First-principles data

WC gives cubic BaTiO3 in Pm-3m an enthalpy of formation of -3.19 eV per atom. In the lab, BaTiO3 (P4mm) shows a formation enthalpy of -1659.8 kJ/mol (298 K). PBEsol gives Sr2FeTaO6 in P4/mmm (-1.6% uniaxial strain along [100]) a N(E) within ~0.2 eV of EF of 0.254 states/eV per atom, a spin polarization near EF of -43.42 % and a highest spin moment of any atom of 3.034 μB. PBEsol predicts that La₂O₄Zn in I4/mmm, tetragonal (+1.12% shear deformation between [110] and [001]) (remark: doubtful) has a direction-averaged hole mass mh (harmonic mean) of 0.673 m₀. PBEsol predicts that Ge₁₅Pb in P3m1, trigonal has an enthalpy of formation of 0.06 eV per atom. PBEsol predicts that AlAsInP in Pmm2, orthorhombic (1 GPa) has a mean atomic volume of 23.7 Å³ per atom. optB86b-vdW gives Al₅AsSb₄ in P4/mmm, tetragonal (remark: doubtful) a N(E) within ~0.2 eV of EF of 0.438 states/eV per atom. LAK gives CHfN₂Zr₂ in P3m1, trigonal (under biaxial strain of -3% in the (11-20) plane, other dimensions fixed) a computed VBM–CBM gap of 0.00 eV. rev-vdW-DF2 gives CuMgO₂ in P4mm, tetragonal a D_calc of 4.909 g/cc, an average distance from each atom to its closest neighbor of 1.990 Å, a lattice constant a of 3.764 Å, a c lattice constant of 2.862 Å and an average of the 4 shortest interatomic distances from the Cu site of 1.882 Å. PET-MAD-S 1.6 (machine-learned potential) gives RbS₂Y in R-3m, rhombohedral a modulus of rigidity (Hill average) of 27.76 GPa, an E_Hill of 68.51 GPa, an elastic tensor component C11 of 91.55 GPa, an elastic tensor component C12 of 23.49 GPa, an elastic tensor component C13 of 24.41 GPa and an elastic tensor component C33 of 63.61 GPa. CHGNet 0.3.0 (machine-learned potential) predicts that Mn₆O in P-31m, trigonal (remark: doubtful: it relaxed to a cell whose proportions differ from the given one's by over 8%) has a modulus of rigidity (Hill average) of 55.34 GPa, an E_Hill of 152.7 GPa, an elastic tensor component C11 of 319.1 GPa, an elastic tensor component C12 of 196.7 GPa, an elastic tensor component C13 of 147.9 GPa and an elastic tensor component C33 of 292.9 GPa. LDA gives HfN₃TaTi in P3m1, trigonal an enthalpy of formation of -1.90 eV per atom. PBE0 gives BiO₁₀TaV₂ in Pm, monoclinic (6 GPa) a computed VBM–CBM gap of 1.95 eV. GFN1-xTB (tight binding) predicts that Ge3Si2C in Imm2 (at 5 GPa) (remark: doubtful: the gap is so narrow that the bands may be crossed or inverted) has a computed Eg^dir of 0.258 eV. PBEsol predicts that O₆Sr₂TaTi in P4/mmm, tetragonal has a N(E) within ~0.2 eV of EF of 0.200 states/eV per atom. PET-MAD-S 1.6 (machine-learned potential) gives Cd₂GeO₆Sn in R3, rhombohedral a mean atomic volume of 11.3 Å³ per atom. PET-MAD-S 1.6 (machine-learned potential) predicts that epsilon-Ag₃Sn (biaxial ε∥ = +4.5%, (010) plane) has a strain energy of 20.09 meV/atom and an average of the two in-plane principal stresses (tension taken as positive) of 3.670 GPa. LDA gives Cu₇Ni in Cmmm, orthorhombic a N(E) within ~0.2 eV of EF of 0.353 states/eV per atom. MACE-MPA-0 (machine-learned potential) gives BrClCsIPb in Pmmm, orthorhombic (+4.5% shear deformation between [010] and [100]) a strain energy of 1.784 meV/atom and a shear stress τ of 0.286 GPa. PBE+D3(BJ) gives AlBiO₃ in R3m, rhombohedral (biaxial ε∥ = +3%, (0001) plane) a mean atomic volume of 11.8 Å³ per atom. PBEsol gives SeTe₃Zn₄ in Pmm2, orthorhombic an effective mass of electrons of 0.08 m₀. PBE predicts that Cs₂F₆NiTl in Fm-3m, cubic has a N(E) within ~0.2 eV of EF of 0.280 states/eV per atom, a spin polarization near EF of 99.40 % and a highest spin moment of any atom of 0.956 μB. PBEsol gives AgLiSe in P4/nmm, tetragonal (biaxial ε∥ = +2%, (001) plane) (remark: doubtful: the gap is so narrow that the bands may be crossed or inverted) a computed VBM–CBM gap of 0.08 eV. B3LYP predicts that O₉Pb₃Ti₂Zr in P4mm, tetragonal (biaxial ε∥ = +0.75%, (001) plane) has a computed Eg^dir of 4.389 eV. PBEsol gives tetragonal SrHfO3 in I4/mcm a D_calc of 7.763 g/cc, an average distance from each atom to its closest neighbor of 2.170 Å, a lattice constant a of 5.708 Å, a c lattice constant of 8.250 Å and an average of the 6 shortest interatomic distances from the Hf site of 2.065 Å. In experiments on SrHfO3 (perovskite), the density is 7.74 g/cm³ (from unit-cell volume).